Computed values

At the harmonic transition-state theory on r2SCAN+rVV10//rev-vdW-DF2 level, the reaction Ir(C2H4)(Cp)* → Ir(C2H4)* + (Cp)* on Ir(100) (remark: the same calculation in rev-vdW-DF2 missed its lab check on barriers; an adsorbate's ring lies on the surface, and has nearly left its metal) shows a log10 of the rate constant of the forward reaction in s⁻¹ at 200 °C of 6.0, a log10 of the rate constant of the forward reaction in s⁻¹ at 300 °C of 7.2 and a log10 of the rate constant of the forward reaction in s⁻¹ at 400 °C of 8.1.